DFT results

Compound & Space group & Method & Volume [Å³ per atom] \\
\hline
orthorhombic K$_2$TeI$_2$Br$_2$ & Fmmm & HSE06 & 41 \\
Mn4Pt2CuAg & C222 & HSE06 & 15 \\
orthorhombic Zr-In-Sn compound ZrInSn & Cmcm & PBEsol & 22 \\
tetragonal strontium copper oxide SrCu$_2$O$_4$ & I4$_1$/a & SCAN+rVV10 & 12 \\